DFT results

An O vacancy (charge +2; 0.5 Å into the amorphous Al2O3 from the interface; nearest its centre are O at 1.5 Å, Al at 2.0 Å and O at 2.0 Å) in a stack of a-ZrO$_2$/a-Al$_2$O$_3$ stack was studied in PBEsol on HSE06 geometries (remark: atoms' shifts narrowly missed their lab check; one small model of the interface; includes a wider rearrangement of the stack), where its defect-induced O 1s XPS binding energy shift in the initial-state approximation for the one atom of the lower-valued of 2 types located 2.9 Å from the center of the defect equals 0.48 eV, its defect-induced O 1s XPS binding energy shift in the initial-state approximation for the one atom of the higher-valued of 2 types located 2.9 Å from the center of the defect equals 0.64 eV, its defect-induced initial-state ΔE$_B$(O 1s) for one atom at a distance of 3.1 Å from the defect center equals 0.20 eV, its defect-induced initial-state ΔE$_B$(O 1s) for one atom at a distance of 3.2 Å from the defect center equals 0.24 eV, its change in O 1s binding energy on introducing the defect (initial-state model, single-atom value, 3rd highest among 3 kinds of site 3.3 Å from the defect centre) equals -0.16 eV and its initial-state O 1s core-level shift (CLS) in binding energy due to the defect for a single atom at 3.3 Å from its centre (2nd highest in value of 3 inequivalent sites there) equals -0.08 eV.
the reaction SiH2Cl2* → SiH2Cl* + Cl* on Si-terminated IrSi(011) (axes b < a < c) precovered with 4.4 PF3 per nm² (1.57 nm² surface supercell) was studied in harmonic transition-state theory on RPBE//rev-vdW-DF2 (remark: the reactant is unbound in this method, so this means little), where its decadic logarithm of the forward rate coefficient in s⁻¹ at 200 °C equals -9.9, its decadic logarithm of the forward rate coefficient in s⁻¹ at 300 °C equals -6.3 and its decadic logarithm of the forward rate coefficient in s⁻¹ at 400 °C equals -3.7.
Oxygen-site nitrogen in zirconium orthosilicate [No. 141] (μ$_{tot}$(q = 0) = 1 μB, μ$_{tot}$(q = -1) = 0 μB) was studied in HISS + one-dimensional multiphonon theory with HSE06 coupling (remark: other routes probably dominate; such values missed their lab check badly, and real capture can be far faster), where its direct multiphonon hole capture cross-section at 300 K, charge state -1 equals 5.5e-19 cm².
Within DFT-PBEsol, the band of the rock of CH3 bonded to N (mixed with the antisymmetric deformation of CH3 bonded to N; Si-N stretch of N bonded to two C and Si; the highest in wavenumber of 4 such; one mode per cell) at the reacting site after the step O-H* + SiMe2(NMe2)2 → O-SiMe(NMe2)2* + CH4 on α-cristobalite SiO$_2$(101) slab bearing 4.9 single silanols (≡Si-OH) per square nanometer of surface (1.6 nm² supercell) (remark: such values missed their lab check in r2SCAN+rVV10; the product may have lower forms) is found to have a band position (harmonic approximation) of 1285 cm-1.